DFT results

We ran revTPSS on TiVRu2 [P4/mmm] (remark: doubtful: it includes the strain energy of another functional's geometry) and found that its formation energy referenced to the Pm-3m phases of VRu and TiRu is 8.063 meV/atom.